HgCd$_{3}$S$_{2}$Se$_{2}$ in Pmm2 by HSEsol+SOC -> m$_{h}$* (harmonic average over directions) 0.237 m_0
Cd$_{3}$MgS$_{2}$Te$_{2}$ in Fmm2 by rMGGAC -> m$_{h}$* (harmonic average over directions) 0.442 m_0
Y$_{2}$ScGaN$_{4}$ (yttrium scandium gallium nitride) in Pmmm by WC -> m$_{h}$* (harmonic average over directions) 0.317 m_0
CaS2 in Immm by N12 -> m$_{h}$* (harmonic average over directions) 0.514 m_0, modulus of rigidity (Hill average) 15.98 GPa, Young's modulus (Voigt–Reuss–Hill average) 43.22 GPa, Poisson's ratio ν$_{H}$ in the Hill approximation 0.352, longitudinal sound velocity v$_{l}$ (polycrystalline) 5.238 km/s
ZnCd$_{2}$SeTe$_{2}$ in I$\bar{4}$m2 by LAK -> m$_{h}$* (harmonic average over directions) 0.241 m_0
InGaI$_{6}$ (indium gallium iodide) in C2 by rVV10 -> m$_{h}$* (harmonic average over directions) 1.096 m_0, modulus of rigidity (Hill average) 7.83 GPa, Young's modulus (Voigt–Reuss–Hill average) 20.28 GPa, Poisson's ratio ν$_{H}$ in the Hill approximation 0.295
CsRbK$_{2}$Br$_{4}$ (cesium rubidium potassium bromide) in P2/m by r²SCAN -> m$_{h}$* (harmonic average over directions) 1.651 m_0
K$_{4}$AgCl$_{5}$ (potassium silver chloride) in R$\bar{3}$m by optPBE-vdW (remark: doubtful) -> m$_{h}$* (harmonic average over directions) 2.575 m_0
SnPb$_{3}$S$_{2}$Se$_{2}$ in R$\bar{3}$m by TASK (remark: doubtful) -> m$_{h}$* (harmonic average over directions) 0.146 m_0
Mg$_{4}$N$_{2}$BrI in R$\bar{3}$m by r2SCAN+SOC -> m$_{h}$* (harmonic average over directions) 0.343 m_0
BaSO$_{4}$ in I4$_{1}$/amd by EV93 (remark: doubtful) -> m$_{h}$* (harmonic average over directions) 5.868 m_0
AsP$_{3}$Te$_{6}$ in Cm by mBJ (remark: doubtful: the gap is so narrow that the bands may be inverted) -> m$_{h}$* (harmonic average over directions) 0.159 m_0
Ga$_{5}$PAs$_{2}$Sb$_{2}$ in R3m by HSE06 (remark: doubtful: the gap is so narrow that the bands may be inverted) -> m$_{h}$* (harmonic average over directions) 0.098 m_0
Nb$_{2}$MgO$_{2}$F$_{8}$ in C2/m by HSE06+D3(BJ) (remark: doubtful) -> m$_{h}$* (harmonic average over directions) 5.530 m_0
VY$_{2}$PO$_{8}$ in I$\bar{4}$m2 by HLE16 (remark: doubtful) -> m$_{h}$* (harmonic average over directions) 5.766 m_0
MgV$_{2}$Br$_{6}$ (magnesium vanadium bromide) in C2/m by r2SCAN+D3(BJ) (remark: not the ground state; doubtful) -> m$_{h}$* (harmonic average over directions) 4.899 m_0